| crystal | case | functional | remark | quadrupole coupling C_Q of ¹⁷O [MHz] | field-gradient asymmetry η |
|---|---|---|---|---|---|
| amorphous InGaZnO4 | O atom (bonded to 2 Ga and 2 Zn; 2.44 Å from the defect) at an O vacancy (charge 0; the missing O was bonded to 1 In, 1 Ga and 2 Zn; nearest metals Ga at 1.8 Å, In at 2.3 Å, Zn at 2.5 Å, Zn at 2.5 Å and Zn at 3.2 Å) | DFT (r2SCAN) | such values missed their lab check; a learned potential made the glass | 3.05 | 0.58 |